First-principles data

At the DFT (r2SCAN) level, Ag₂IrSc₈ (space group No. 12) shows a nearest neighbours (Sc–Ir) of 2.68 Å and a nearest neighbours (Sc–Ag) of 2.70 Å.

At the DFT (r2SCAN) level, PdAu (space group Pmma) shows an elastic constant (C11) of 250 GPa, an elastic constant (C12) of 123 GPa, an elastic constant (C13) of 114 GPa, an elastic constant (C22) of 204 GPa, an elastic constant (C23) of 167 GPa and an elastic constant (C33) of 241 GPa.